DFT results

| formula | symmetry | system | theory | result | observed |
|---|---|---|---|---|---|
| HfY5N6 | C2/m | at 15 GPa | MS0 | density of states N(E) averaged over approximately EF ± 0.4 eV 0.113 states/eV per atom | - |
| WV2CN2 | I4/mmm | - | LDA | density of states N(E) averaged over approximately EF ± 0.4 eV 0.781 states/eV per atom | - |
| TiNb2Pb3O9 | P-3m1 | at the lattice parameters of Ba3Nb2TiO9 | r2SCAN | density of states N(E) averaged over approximately EF ± 0.4 eV 0.322 states/eV per atom; isotropic shear modulus μ (Hill approximation) 54.43 GPa; E_VRH 146.4 GPa; stiffness matrix element C11 226.6 GPa; stiffness matrix element C12 123.7 GPa; stiffness matrix element C13 125.3 GPa | - |
| MoReTaZrS8 | Pmm2 | - | PBEsol | density of states N(E) averaged over approximately EF ± 0.4 eV 0.385 states/eV per atom | - |
| NbAu3Te4 | Ima2 | - | revTPSS | density of states N(E) averaged over approximately EF ± 0.4 eV 0.481 states/eV per atom | - |
| Ni7PtCoFe3 | Pmmm | -1% biaxial strain parallel to (001) | PBEsol | density of states N(E) averaged over approximately EF ± 0.4 eV 0.850 states/eV per atom; spin polarization around the Fermi energy -55.34 %; maximum site-projected spin moment 2.882 μB; total energy per atom referenced to zero strain 2.102 meV/atom; mean in-plane normal stress in the tension-positive convention -3.107 GPa | - |
| C28H15N5 | P-1 | at 1.5 GPa | r2SCAN+D3(BJ) | density of states N(E) averaged over approximately EF ± 0.4 eV 0.094 states/eV per atom | - |
| Co | Cmcm | spins ferromagnetic | PBEsol | density of states N(E) averaged over approximately EF ± 0.4 eV 1.001 states/eV per atom; spin polarization around the Fermi energy -49.98 %; maximum site-projected spin moment 1.646 μB | Co (phase not stated): ordered moment 1.71 μB (for Co, net of 3d and 4s parts, neutron diffraction) |
| MnTi4Se8 | C2/m | - | r2SCAN | density of states N(E) averaged over approximately EF ± 0.4 eV 0.414 states/eV per atom; spin polarization around the Fermi energy -24.75 %; maximum site-projected spin moment 3.875 μB | - |
| Nb3MoSe2Te6 | P3m1 | -0.5% uniaxial strain along [1-100] | r2SCAN-L | density of states N(E) averaged over approximately EF ± 0.4 eV 0.676 states/eV per atom | - |
| Ti8C2N3 | C2/m | at 3 GPa | LAK | density of states N(E) averaged over approximately EF ± 0.4 eV 0.492 states/eV per atom | - |
| Ta2WN3 | P3 | -1.5% biaxial strain in the (0001) plane | r2SCAN | density of states N(E) averaged over approximately EF ± 0.4 eV 0.388 states/eV per atom; total energy per atom referenced to zero strain 10.90 meV/atom; mean in-plane normal stress in the tension-positive convention -10.07 GPa | - |
| PtMnTe | R3m | uniaxial strain ∥ [1-100]: -1.5%, transverse dimensions constant | r2SCAN | density of states N(E) averaged over approximately EF ± 0.4 eV 0.171 states/eV per atom; maximum site-projected spin moment 4.278 μB | - |
| Nb2SeS | Cm | +2% biaxial strain in the (001) plane, other dimensions held | r2SCAN | density of states N(E) averaged over approximately EF ± 0.4 eV 0.649 states/eV per atom; total energy per atom referenced to zero strain 15.33 meV/atom; mean in-plane normal stress in the tension-positive convention 7.323 GPa | - |
| ordered Ta0.5Nb0.5O2 | Pmn2_1 | - | LDA | density of states N(E) averaged over approximately EF ± 0.4 eV 0.439 states/eV per atom | - |
| FeLiI4 | P2/m | NSP calculation | LDA | density of states N(E) averaged over approximately EF ± 0.4 eV 1.233 states/eV per atom | - |
| AlCo3Sc2 | P6_3/mmc | - | LDA | density of states N(E) averaged over approximately EF ± 0.4 eV 1.192 states/eV per atom | - |
| Al4NiCoRu2 | Immm | - | PBEsol | density of states N(E) averaged over approximately EF ± 0.4 eV 0.413 states/eV per atom; energy difference ΔE with respect to the P4/mmm arrangement having 100% dissimilar-atom pairs 1.929 meV/atom | - |
| URe2 | P63/mmc | +3% uniaxial strain along [0001] | PBEsol | density of states N(E) averaged over approximately EF ± 0.4 eV 1.739 states/eV per atom; uniaxial tensile stress (negative in compression) 5.366 GPa | - |
| ZrRuSi | Pnma | +1.2% uniaxial strain along [001] | BEEF-vdW | density of states N(E) averaged over approximately EF ± 0.4 eV 0.544 states/eV per atom | - |
| W3CrTa4N4 | I4mm | - | HISS | density of states N(E) averaged over approximately EF ± 0.4 eV 0.217 states/eV per atom | - |
| Ti2AsPSe8 | C2/m | -3.6% biaxial strain parallel to (001) | rev-vdW-DF2 | density of states N(E) averaged over approximately EF ± 0.4 eV 0.382 states/eV per atom; total energy per atom referenced to zero strain 17.33 meV/atom; mean in-plane normal stress in the tension-positive convention -3.770 GPa | - |
| Fe3CoPd2Ni6 | P4mm | +1.5% biaxial strain in the (110) plane | TM | density of states N(E) averaged over approximately EF ± 0.4 eV 0.771 states/eV per atom; spin polarization around the Fermi energy -55.69 %; maximum site-projected spin moment 3.046 μB | - |
| Bi5Ga | C2/c | at 6 GPa | SOGGA | density of states N(E) averaged over approximately EF ± 0.4 eV 0.517 states/eV per atom | - |